At the HSE06 level, the (100) surface of La3Ir (space group Pnma) (3.7 Å film) shows an average DOS within approximately ±0.2 eV of the Fermi level of 1.198 states/eV per atom.
At the WC level, a (111)-oriented Y2Ni6B surface (space group Fm-3m) (d_slab = 4.5 Å) shows an average DOS within approximately ±0.2 eV of the Fermi level of 0.587 states/eV per atom.
At the HSE06 level, a (100) surface slab of chromium monoboride (around 9 Å in thickness) shows an average DOS within approximately ±0.2 eV of the Fermi level of 0.475 states/eV per atom.
At the r2SCAN+SOC level, Au4Cu5Zn (space group C2/m) shows an average DOS within approximately ±0.2 eV of the Fermi level of 0.283 states/eV per atom.
At the PBEsol level, the (110) surface of FePt2Zn (space group P4/mmm) (5.9 Å film) shows an average DOS within approximately ±0.2 eV of the Fermi level of 0.726 states/eV per atom, a spin polarization near the Fermi level of -38.03 % and a largest single-site spin moment (m_max) of 3.225 μ_B.
At the LDA level, the (100) surface of BaCu2Sb2 (space group P4/nmm) (4.6 Å film) shows an average DOS within approximately ±0.2 eV of the Fermi level of 0.466 states/eV per atom.
At the PBEsol level, a (001)-oriented Sb3Te2Se2 surface (space group C2/m) (d_slab = 14.3 Å) shows an average DOS within approximately ±0.2 eV of the Fermi level of 0.439 states/eV per atom.
At the r2SCAN level, a (100) surface slab of SrPd2P4 (approximately 10 Å thick, indexed in the ordered unit cell, with As on the outermost P sites) shows an average DOS within approximately ±0.2 eV of the Fermi level of 0.155 states/eV per atom.